{"compound": "amorphous In-Ga oxide (In:Ga = 2:1)", "system": "O atom (bonded to 4 In; 2.61 Å from the defect) at an O vacancy with one H 4.3 Å away (charge -1; as H on metal; the missing O was bonded to 2 In and 1 Ga; the metals nearest to the vacant site are In at 1.8 Å, In at 2.0 Å, In at 2.2 Å, In at 2.3 Å and In at 3.8 Å)", "method": "LAK on r²SCAN geometries", "remark": "such values missed their lab check; a learned potential made the glass; it may ionize in a larger cell; metals trap two of the electrons, and in HSE06 such forms are almost never as stable as charge +1", "¹⁷O NMR quadrupolar coupling parameter C_Q [MHz]": 2.93}
{"compound": "pristine Mo(110) slab", "system": "band of the antisymmetric C-H stretch of CH3 bonded to Si (2 modes per cell) at the reacting site before the step Cl* + SiMe3* → SiMe3Cl (earlier: SiMe3Cl dissociates at its bond to Cl), cell area 1.1 nm²", "method": "r²SCAN+rVV10", "remark": "not checked against measurements", "IIR per cell (E ⊥ surface) [km/mol]": 3.5}
{"compound": "Ga-Zn-O in the amorphous phase (Ga:Zn at. ratio 1:2)", "system": "O atom (bonded to 3 Zn; 3.69 Å from the defect) at an O vacancy (charge 0; the missing O was bonded to 2 Ga and 1 Zn; nearest metals Zn at 1.5 Å, Ga at 1.9 Å, Ga at 2.4 Å, Ga at 2.9 Å and Zn at 3.2 Å)", "method": "LAK on r²SCAN geometries", "remark": "such values missed their lab check; a learned potential made the glass; includes a lasting rearrangement of the glass", "¹⁷O NMR quadrupolar coupling parameter C_Q [MHz]": 4.52}
{"compound": "amorphous HfO2 with 6.7 F per nm²", "system": "Cl atom (bonded to Al, and to Hf of the surface; one of 2 alike) of intact adsorbed AlCl3, coverage 0.84 per nm²", "method": "r²SCAN+rVV10", "remark": "one small patch, and a learned potential made the glass; the surface is metastable, as it has a lower form", "Cl-Al bond distance [Å]": 2.15, "interatomic distance of the Cl-Hf bond (adsorbate to substrate) [Å]": 2.77, "perpendicular height above the outermost heavy atom of the adsorbate-free substrate [Å]": 0.0}
{"compound": "a-InGaZnO (In:Ga:Zn = 1:2:1)", "system": "O atom (neighbours Ga at 1.81 Å (which has 4 O), Zn at 1.83 Å (3 O), Zn at 1.96 Å (4 O); 2.87 Å from the defect) at an O vacancy (charge +2; the missing O was bonded to 1 In, 1 Ga and 1 Zn; nearest metals Zn at 2.4 Å, Ga at 2.8 Å, In at 2.9 Å, Ga at 3.1 Å and Ga at 3.2 Å), convolved with a 1 eV broadening function, energies calibrated on the observed peak of ZnO", "method": "r²SCAN with a full core hole", "remark": "such values missed their lab check; a learned potential made the glass", "photon energy at which the O K-edge absorption cross section first reaches 0.25 Mb [eV]": 532.04, "absorption-weighted mean photon energy ⟨E⟩ at the O K edge from 528 to 548 eV [eV]": 538.43, "position of the 1st of 3 absorption peaks at the O K edge [eV]": 535.0, "photon energy of O K-edge absorption peak 2 of 3 [eV]": 538.3, "hν at O K-edge XAS peak 3 of 3 [eV]": 544.0}
{"compound": "reaction Al(CH₃)₂Cl* → Al(CH₃)Cl* + CH₃* on Al/Ni-terminated NiAl(110) precovered with 8.5 CO per nm²", "system": "surface cell area 0.94 nm²", "method": "optB88-vdW//rev-vdW-DF2", "remark": "the same calculation in rev-vdW-DF2 missed its lab check on clean surfaces' barriers; the barrier may be too high, as the path starts above the reactants' lowest state; it binds differently on the clean surface", "change in apparent activation energy relative to the clean surface, both measured from the gas phase [eV]": 0.88}
{"compound": "reaction AlH3(N(CH3)3)* → AlH3* + N(CH3)3* on Al-terminated D023-ZrAl3(110)", "method": "harmonic transition-state theory on optB88-vdW//rev-vdW-DF2", "remark": "the same calculation in rev-vdW-DF2 missed its lab check on barriers", "log10 of the forward rate coefficient in s⁻¹ at 200 °C": 6.0, "log10 of the forward rate coefficient in s⁻¹ at 300 °C": 7.2, "log10 of the forward rate coefficient in s⁻¹ at 400 °C": 8.1, "base-10 logarithm of the per-site reverse rate constant in s⁻¹ at 300 °C and unit coverages": 5.0, "log10 of the reaction probability per incident gas molecule at 300 °C": 0.0}
{"compound": "α-cristobalite SiO2(101) with 4.9 single silanols per nm²", "system": "reaction O-H* + Si2Cl6 + H2O → O-Si(SiCl3)Cl2* + HCl + H2O (first ligand exchange; SiCl3 = trichlorosilyl), 1.63 nm² cell", "method": "HSE06-D3(BJ)//r²SCAN+rVV10 with a ωB97M-V cluster correction", "remark": "r2SCAN+rVV10 missed its lab check on barriers", "forward barrier from the adsorbed state [eV]": 0.54, "transition-state energy relative to the separated reactants [eV]": -0.89, "ΔE‡_rev (adsorbed products → TS) [eV]": 0.69, "overall ΔE‡ including the desorption step (greatest rise from any state to any that follows it) [eV]": 0.87}
{"compound": "Si-O hydrolysis of SiF₃-OAl(OH)₂(H₂O) (Al silicate cluster) aided by H₃PO₄(aq)", "system": "1 M etchant, 3 more waters treated explicitly, associative channel", "method": "r²SCAN-D4/SMD//B3LYP-D4", "remark": "this method missed its lab check; in ωB97M-V/SMD it lies below a neighboring minimum, so is no barrier from that side; includes the metal's uptake of water; the metal may hold too few waters; forms with a further bridge, which can be much lower, were left out", "relative Gibbs energy of the third transition state (hydrogen transfer, 25 °C, separated reactants = 0) [kJ/mol]": -42.8}
{"compound": "a-Ga₂O₃", "system": "O atom (bonded to 3 Ga; 3.58 Å from the defect) at an O vacancy (charge +2; the missing O was bonded to 3 Ga; nearest metals Ga at 2.4 Å, Ga at 2.7 Å, Ga at 2.8 Å, Ga at 3.0 Å and Ga at 3.0 Å)", "method": "LAK on r²SCAN geometries", "remark": "such values missed their lab check; a learned potential made the glass", "¹⁷O NMR quadrupolar coupling parameter C_Q [MHz]": 5.00}
{"compound": "adsorbed Cl atom on free-standing monolayer 2H-WS₂ under 2% biaxial compressive strain", "method": "r²SCAN+rVV10", "remark": "not checked against measurements", "binding energy of the free neutral atom to the sheet (positive if bound) [eV]": 0.81}
{"compound": "amorphous InGaZnO₄ surface carrying 6.9 × 10¹⁴ OH/cm²", "system": "band of the antisymmetric Ga-C stretch of CH3 bonded to Ga (one mode per cell) at the reacting site before the step O-GaMe2* + H2O → O-GaMe(OH)* + CH4 (earlier: GaMe3 binds at O-H and loses Me as CH4), cell area 1.2 nm²", "method": "r²SCAN+rVV10", "remark": "such values missed their lab check in r2SCAN+rVV10; one small patch, and a learned potential made the glass", "harmonic vibrational wavenumber ν̃ [cm⁻¹]": 602, "harmonic band position after H → D exchange [cm⁻¹]": 550}
{"compound": "diamond cubic Si", "space_group": "Fd-3m", "system": "Sn on Si's site next to interstitial F, net spin 1 μB at charge 0 and 0 μB at charge -1, in a metastable form at charge 0", "method": "HISS", "remark": "one charge is never the lowest (negative U); such values missed their lab check", "Franck–Condon shift dFC in charge state 0, from the geometry of charge state -1 [eV]": 0.22, "Huang–Rhys factor S for relaxation in charge state 0 from the geometry of charge state -1": 8.7, "effective mode energy in charge state 0, one-dimensional 0/-1 configuration coordinate [meV]": 25, "Franck–Condon shift dFC in charge state -1, from the geometry of charge state 0 [eV]": 0.25, "Huang–Rhys factor S for relaxation in charge state -1 from the geometry of charge state 0": 9.1, "effective mode energy in charge state -1, one-dimensional 0/-1 configuration coordinate [meV]": 27}
{"compound": "Ni₃Al (trinickel aluminide)", "space_group": "Pm3̄m, No. 221", "system": "randomly located aluminum vacancy defects (V_Al), defect site fraction 5.8/100 overall, 23% on Al sites, FM initial guess, static ions, mean over x, y and z", "method": "r²SCAN + Kubo-Greenwood on PBEsol geometries", "remark": "spin-orbit coupling, which is left out, would probably raise it; any ferromagnetism of this host is weak, and may not be real; this functional tends to overestimate metals' moments", "single-spin-channel residual resistivity ρ0 (spin parallel to the initial magnetisation) [μΩ cm]": 52, "ρ0↓ (↓ = spin antiparallel to the starting moments) [μΩ cm]": 68}
{"compound": "Si₂N₂O (disilicon dinitride oxide)", "space_group": "Cmc2₁, No. 36", "system": "vanadium replacing Si, charge -2, spin 3/2, about C1 symmetry, nucleus: Si with 1 O at 1.64 Å and 3 N at 1.65 to 1.76 Å, 3.28 Å from the atom with the most spin", "method": "HSE06", "Voronoi atomic spin population ρ [electrons]": 0.012, "s-projected spin magnetization within the atom's PAW sphere [electrons]": 0.005, "p-projected spin magnetization within the atom's PAW sphere [electrons]": 0.005, "integrated d spin density inside the atomic PAW sphere [electrons]": 0.002}
{"compound": "BN", "space_group": "P63/mmc", "system": "layered hexagonal structure, in shear on (10-10) along [-12-10], other stresses relaxed", "method": "rev-vdW-DF2", "remark": "past the first instability in r2SCAN+rVV10", "shear component of the Cauchy stress at an imposed shear strain of 24.5% [GPa]": 73.5, "shear component of the Cauchy stress at an imposed shear strain of 28% [GPa]": 80.6, "shear component of the Cauchy stress at an imposed shear strain of 31.5% [GPa]": 86.0, "shear component of the Cauchy stress at an imposed shear strain of 35% [GPa]": 89.3, "shear component of the Cauchy stress at an imposed shear strain of 38.5% [GPa]": 90.4, "shear component of the Cauchy stress at an imposed shear strain of 42% [GPa]": 88.9}
{"compound": "hexagonal lanthanum oxide", "system": "Cr replacing La, overall spin moment 0 μB when the defect charge is +3, 1 μB when it is +2", "method": "HSE06", "remark": "such values missed their lab check", "free-to-bound emission linewidth at 0 K (electron capture in charge state +3) [eV]": 0.48}
{"compound": "hydroxylated (1̄11) face of monoclinic-phase ZrO₂ bearing 4.5 bridging OH groups per square nanometer", "system": "O atom (bonded to C, and to Zr of the surface) of intact adsorbed dicobalt hexacarbonyl tert-butylacetylene, at a coverage of 0.75/nm²", "method": "r²SCAN ΔSCF on r²SCAN+rVV10 geometries", "remark": "its lab check passed, but had no case like this; at best metastable, as a reacted form is lower; less sure, as electrons probably drifted into a level that the hole pulls down", "O 1s binding energy (referenced to the vacuum level of the adsorbate-free surface, calibrated to one measured line) [eV]": 538.80, "O 1s binding energy shift relative to the substrate peak [eV]": 4.14, "final-state contribution to the O 1s core-level shift relative to the substrate peak [eV]": 0.78}
{"compound": "GaAs (gallium arsenide)", "system": "W interstitial, overall spin moment 1 μB when the defect charge is +1, 0 μB when it is 0", "method": "HSE06", "remark": "such energies were too low in their lab check", "vertical photoluminescence energy for electron capture at charge +1 [eV]": 0.24, "optical ionization energy (vertical) for electron detrapping from charge 0 [eV]": 0.59, "vertical emission energy for recombination of a valence band hole with the defect in charge state 0 [eV]": 0.76, "optical ionization energy (vertical) for hole detrapping from charge +1 [eV]": 1.11}
{"compound": "SiH2I adsorbed on Ni/Si-terminated NiSi(111) precovered with 5.2 I per nm²", "system": "1.16 nm² cell", "method": "rev-vdW-DF2", "remark": "an adsorbed state may be short-lived", "shortest silicon-silicon bond from adsorbate to surface [Å]": 2.39, "length of the Si–H bond in the adsorbed state [Å]": 1.49, "length of the Si–I bond in the adsorbed state [Å]": 2.49}
{"compound": "Ir(111) slab, initially bare, with O surface coverage of 1.3 atoms per square nanometre", "system": "0.76 nm² surface cell", "method": "r²SCAN+rVV10", "remark": "from a provisional projection", "⟨ICOHP⟩ of intact Ir–Ir back bonds, before modification, surface Ir sites taking up 1 added O [eV]": -1.53, "final-state average ICOHP of the unbroken back bonds to Ir of surface Ir atoms having 1 added O neighbours [eV]": -1.35}
{"compound": "clean Ge(001)-2×1", "system": "reaction Ga(C2H5)3(g) → Ga(C2H5)2* + C2H5* (dissociative adsorption; the two halves go to the two atoms of one dimer) at whichever two nearby dimer atoms give the lowest path (bare Ge and bare Ge), 2.56 nm² cell", "method": "HSE06-D3(BJ)//r²SCAN+rVV10", "remark": "not checked against measurements", "adsorption energy before reaction (negative if bound) [eV]": -1.36, "ΔE_rxn from the separated reactants to the product [eV]": -2.50, "reaction energy at the most stable site found, from separated reactants to product [eV]": -2.55}
{"compound": "In₀.₅Ga₀.₅As(110) + 2.7 Cl/nm² (adsorbed on the bare surface)", "system": "removal of one surface atom as InCl3(g), 1.46 nm² surface cell", "method": "r²SCAN+rVV10", "remark": "not checked against measurements; a rebuilt layer, which a real surface needn't reach; an upper bound; the alloy is an ordered stand-in", "ΔE_rem (minimum over sites found, any ligands supplied by the surface) [eV]": 3.26}
{"compound": "interstitial H near the SiO₂/Si₀.₅Ge₀.₅(001) interface, with the Si₀.₅Ge₀.₅ strained to Si", "system": "0.4 Å into the amorphous SiO2 from interface 2, bonded to 1 Si at charge +1, bonded to 1 Si at charge -1, Fermi level at the VBM of Si0.5Ge0.5, against H2 molecules", "method": "HSE06", "remark": "one site in one model; includes a wider rearrangement of the stack; its depth differs with its charge; not checked against measurements", "formation energy of the +1 charge state [eV]": 1.05}
{"compound": "AlN (aluminum nitride)", "system": "complex of Sc replacing Al and Zr replacing Al, charge -1, spin 1, about Cs symmetry, nucleus: Zr with 5 N at 2.09 to 2.71 Å, part of the defect and with the most spin", "method": "HSE06", "remark": "hardly checked against measurements for such a metal; the orbital term is left out, and may be large; the isotropic part lacks core polarization", "b(⁹¹Zr) (axial hf coupling, A∥ = a + 2b) [MHz]": -6.87}
{"compound": "θ-alumina", "system": "complex of F replacing O and N replacing O, net charge -1, electron spin 1/2, host O sites with 3 bonds to Al averaging 1.83 Å and 4 averaging 1.93 Å, symmetry close to C1", "method": "HSE06", "remark": "this charge is never the stable one", "N↑ − N↓ summed over all Al atoms [electrons]": 0.56, "N↑ − N↓ summed over all F atoms [electrons]": 0.08, "N↑ − N↓ summed over all N atoms [electrons]": 0.00, "N↑ − N↓ summed over all O atoms [electrons]": 0.36}
{"compound": "In-Ga-O in the amorphous phase (In:Ga at. ratio 1:1)", "system": "Ga atom (bonded to 4 O; 2.56 Å from the defect) at interstitial H (charge -1; as a hydroxyl; nearest metals Ga at 2.3 Å, Ga at 2.6 Å, In at 2.6 Å, Ga at 2.7 Å and In at 2.7 Å)", "method": "r²SCAN", "remark": "not checked against measurements; a learned potential made the glass; metals trap two of the electrons, and in HSE06 such forms are almost never as stable as charge +1; includes a lasting rearrangement of the glass; without the cell's charged background, about 0.2 eV higher per unit of positive charge; with the core hole its sign may differ", "Ga 1s BE shift (initial state only) vs. mean Ga BE of the defect-free film [eV]": -0.04, "initial-state Ga 1s core-level shift (CLS) from the same atom's binding energy in the pristine structure [eV]": 0.05}
{"compound": "In-Zn-O in the amorphous phase (In:Zn at. ratio 1:2)", "system": "O atom (neighbours Zn at 1.99 Å (which has 4 O), Zn at 2.01 Å (4 O), Zn at 2.01 Å (4 O), In at 2.08 Å (4 O); 2.63 Å from the defect) at an O vacancy (charge 0; the missing O was bonded to 2 In and 1 Zn; nearest metals In at 1.6 Å, Zn at 1.6 Å, In at 2.1 Å, Zn at 2.9 Å and Zn at 3.2 Å), convolved with a 1 eV broadening function, energies calibrated on the observed peak of ZnO", "method": "LAK with a full core hole on r²SCAN geometries", "remark": "such values missed their lab check; a learned potential made the glass", "photon energy at which the O K-edge absorption cross section first reaches 0.25 Mb [eV]": 531.15, "absorption-weighted mean photon energy ⟨E⟩ at the O K edge from 528 to 548 eV [eV]": 538.41, "position of the 1st of 2 absorption peaks at the O K edge [eV]": 535.7, "photon energy of O K-edge absorption peak 2 of 2 [eV]": 537.2}
{"compound": "Ga-Zn-O in the amorphous phase (Ga:Zn at. ratio 5:1)", "system": "O atom (bonded to 2 Ga and 1 Zn; 1.67 Å from the defect) at interstitial H (charge -1; as a hydroxyl; nearest metals Ga at 2.4 Å, Ga at 2.6 Å, Zn at 2.6 Å, Ga at 2.7 Å and Zn at 2.9 Å)", "method": "r²SCAN", "remark": "such values missed their lab check; a learned potential made the glass; metals trap two of the electrons; includes a lasting rearrangement of the glass; the sign means little, as η is near 1", "¹⁷O NMR quadrupolar coupling parameter C_Q [MHz]": 3.76, "quadrupole asymmetry parameter η": 0.99}
{"compound": "Ti diffusion along the coincidence-site-lattice interface between Ru(0001) and N-terminated TiN(111)", "system": "near-coincidence 16:13 cell, rotated through 13.9°, TiN layer under 0.3% and 0.3% in-plane strain", "method": "r²SCAN", "remark": "this method missed its lab check; an idealized interface", "E_seg relative to the most stable bulk Ru site (negative = bound) [eV]": -2.17}
{"compound": "amorphous SiO₂ with an orthorhombic Hf₀.₅Zr₀.₅O₂(100) overlayer", "system": "O atom (bonded to 1 Si at 1.65 Å, 1 Hf at 2.08 Å and 1 Zr at 2.31 Å; 3.2 Å from the defect's centre; 0.9 Å into the orthorhombic Hf0.5Zr0.5O2 from the interface) at an O vacancy (charge +2; 1.9 Å into the amorphous SiO2 from the interface) in a stack", "method": "HSE06 ΔSCF", "remark": "atoms' shifts narrowly missed their lab check; one small model of the interface; the alloy is an ordered stand-in; includes a wider rearrangement of the stack; atoms move off their sites; the defect has rebonded away from its first site", "oxygen 1s binding-energy shift relative to the mean line inside defect-free orthorhombic Hf₀.₅Zr₀.₅O₂ [eV]": 1.53}
{"compound": "aqueous Al-O scission with H₃PO₄ as the etching species (AlCl₂(H₂O)-OAl(OH)₂(H₂O) cluster for Al₂O₃)", "system": "pathway with the entering group first bound to the metal, at 1 M etchant with 3 more explicit waters", "method": "ωB97M-V/C-PCM//B3LYP-D4", "remark": "this method missed its lab check; includes the metal's uptake of water; the metal may hold too few waters; forms with a further bridge, which can be much lower, were left out", "relative Gibbs energy of the pre-reactive complex (25 °C, separated reactants as zero) [kJ/mol]": -56.9, "Gibbs energy of activation Δ‡G for TS1 measured from the isolated reactants (formation of the Al-O bond, 25 °C) [kJ/mol]": -31.4, "ΔG(separated reactants → intermediate) at 25 °C, with the bond still intact and a new ligand other than water on the metal [kJ/mol]": -71.3, "Gibbs energy at 25 °C of the second transition state, where the aluminum–oxygen bond breaks, referenced to infinitely separated reactants [kJ/mol]": -24.0, "relative Gibbs energy of the post-reaction complex (25 °C, separated reactants as zero) [kJ/mol]": -50.8}